Calculated properties

Ni2Co10RhIr [Pm]; r2SCAN (remark: doubtful: it includes the strain energy of another functional's geometry); heat of formation 0.0 eV/atom
IrFe2 [C2/m], (100)-oriented surface, film 12.5 angstroms in thickness; HSE06; magnetic moment 2.4 μB/atom
Be2HgZnTe4 [P3m1], (11-20) surface, 4.2 Å film; HISS; CBM depth below vacuum 2.9 eV
Ni8Hf [I4/mmm]; rev-vdW-DF2; magnetic moment 0.2 μB/atom